C12H28BrN (I-4) was studied in r2SCAN+rVV10, where its 4p-projected electron count per Br site in the occupied bands equals 5.7 and its occupied Br 4p band center relative to the valence band maximum equals -0.08 eV.

Within HSE06, Tl2VI4Br2 (C2/m) is found to have a calculated Eg^dir of 1.19 eV and a calculated E_gap with SO coupling of 1.00 eV.

Within r2SCAN+rVV10, As2Ba3P (#189) is found to have a bulk elastic modulus of 39 GPa.

C10H10N2 (Fdd2) was studied in r2SCAN+rVV10 shifted to the HSE06 gap, where its direct optical absorption onset E_onset at 1 μm⁻¹ equals 4.19 eV, its calculated absorption edge offset above Eg equals 0.21 eV, its direct optical absorption onset E_onset at 10 μm⁻¹ equals 4.24 eV, its direct optical absorption coefficient α at λ = 589 nm equals 0.00 per μm and its ideal solar cell efficiency for a 0.5 μm thick absorber with direct absorption only equals 0.0 %.

Within r2SCAN, AsNiTh (#109) is found to have a free-carrier plasma frequency of 2.72 eV, a √⟨v_F²⟩ of 2.85 ×10⁵ m/s, a ρ·λ of 20.1 ×10⁻¹⁶ Ω m², an ωp,min of 2.01 eV, a highest plasma frequency ωp in any direction of 3.01 eV and a ρλ along the most favorable axis of 16.5 ×10⁻¹⁶ Ω m².

Within r2SCAN, AsKO9W2 (#19) is found to have a me* of 1.80 m_0.

Within r2SCAN + SOC, C4H10NO5P (#2) is found to have a spin-splitting energy ΔE (VB) of 0.00 meV, a spin-splitting parameter α of the valence band of 0.00 eV Å, a conduction-electron spin splitting of 0.00 meV and a conduction-band spin-splitting coefficient α of 0.00 eV Å.

Al3Pd2Yb (#191) was studied in r2SCAN, where its logarithmic volume derivative of the magnetic moment equals -1.05 and its bulk modulus B equals 112 GPa.

Within r2SCAN, N2Zr3 (#71) is found to have a ρλ product along the least favorable axis of 22.6 ×10⁻¹⁶ Ω m².

Within r2SCAN, Ag2O2Pd (#12) is found to have an average QTAIM atomic volume of Ag of 16.6 Å^3, an average QTAIM atomic volume of Pd of 13.3 Å^3 and an average QTAIM atomic volume of O of 10.6 Å^3.

La2O5Te (#14) was studied in r2SCAN, where its hole mass along an axis tilted 10° from [101] equals 1.0 m_0, its mh* along b equals 5.2 m_0 and its hole mass along an axis tilted 12° from [10−1] equals 15 m_0.

Within r2SCAN, Ca2ZnIn3 (Pmm2) is found to have a partial DOS of Ca 3d states at EF per eV and Ca atom of 0.42, a partial DOS of Zn 3d states at EF per eV and Zn atom of 0.007, a partial DOS of In 5s states at EF per eV and In atom of 0.035 and a partial DOS of In 5p states at EF per eV and In atom of 0.34.

Tl2CeS2Br2 (I4/mmm) was studied in r2SCAN+rVV10, where its energy above hull (E_hull) equals 122 meV atom⁻¹, its atomization energy per atom equals 3.91 eV per atom, its crystal density equals 5.57 g/cm^3 and its energy of formation including the spin-orbit interaction equals -1.263 eV per atom.

Within r2SCAN, SrCaAg4In2 (R-3m) is found to have a free-carrier plasma frequency of 5.63 eV, a √⟨v_F²⟩ of 8.63 ×10⁵ m/s, a ρ·λ of 14.0 ×10⁻¹⁶ Ω m², an ωp,min of 4.85 eV, a highest plasma frequency ωp in any direction of 5.98 eV and a ρλ along the most favorable axis of 12.8 ×10⁻¹⁶ Ω m².

Within r2SCAN+rVV10, C12H24N3O12Tb (#146) is found to have an average Bader charge of N of -1.31 e, an average Bader charge of H of 0.27 e, an average Bader charge of Tb of 2.30 e, an average Bader charge of C of 0.88 e and an average Bader charge of O of -1.29 e.

Al5CoRh4 (#123) was studied in r2SCAN, where its bulk elastic modulus equals 208 GPa.

Within r2SCAN, Ba2Sn3Zn6 (#189) is found to have a CIE 1976 lightness of 80, a CIELAB a* of -1, a CIELAB b* of -1 and a C*ab of 2.

Within r2SCAN, Ba6In5 (#71) is found to have a 5p-projected electron count per Ba site in the occupied bands of 6.0, a normalized first moment of the occupied Ba 5p projected density of states about EF of -14.28 eV, a 5s-projected electron count per In site in the occupied bands of 1.7, a normalized first moment of the occupied In 5s projected density of states about EF of -5.01 eV, a 5p-projected electron count per In site in the occupied bands of 2.7 and a normalized first moment of the occupied In 5p projected density of states about EF of -1.05 eV.

Ir3La8PTe4 (#166) was studied in r2SCAN+rVV10, where its interband contribution to ε2 at 0.5 eV equals 23, its interband contribution to ε2 at 0.75 eV equals 9.4, its interband contribution to ε2 at 1 eV equals 4.8, its interband contribution to ε2 at 1.25 eV equals 3.8, its interband contribution to ε2 at 1.5 eV equals 3.3 and its interband contribution to ε2 at 2 eV equals 5.0.

O14Rb2Te2U3 (#2) was studied in r2SCAN, where its energy above hull (E_hull) equals 0.0 meV atom⁻¹, its atomization energy per atom equals 5.53 eV per atom, its crystal density equals 5.96 g/cm^3 and its energy of formation including the spin-orbit interaction equals -2.578 eV per atom.

CrO7Pa2 (#166) was studied in r2SCAN, where its site-resolved magnetic moment (Cr) equals 2.09 μ_B.

Br6KPuSc (#163) was studied in HSE06, where its calculated band-gap energy equals 0.98 eV.

Within r2SCAN, C3Sc2V (#55) is found to have a 11 component of the elastic stiffness tensor in Voigt notation of 363 GPa, a 12 component of the elastic stiffness tensor in Voigt notation of 83.8 GPa, a 13 component of the elastic stiffness tensor in Voigt notation of 130 GPa, a 22 component of the elastic stiffness tensor in Voigt notation of 365 GPa, a 23 component of the elastic stiffness tensor in Voigt notation of 116 GPa and a 33 component of the elastic stiffness tensor in Voigt notation of 317 GPa.

Within r2SCAN, Al2BaGe2Sr (#164) is found to have a CIE 1976 lightness of 70, a CIELAB a* of -4, a CIELAB b* of 1 and a C*ab of 4.